DFT results

GGA-PBE gives LaCoAl2 in Cmmm (+2% biaxial strain in the (001) plane) a theoretical electronic band gap of 0.00 eV.
GGA-PBEsol predicts that NaSi in C2/c (+2.4% biaxial strain in the (001) plane) has a longest center-to-vertex distance in the Si coordination polyhedron of 2.478 Å and a relative change in the (001) interplanar spacing of -1.910 %.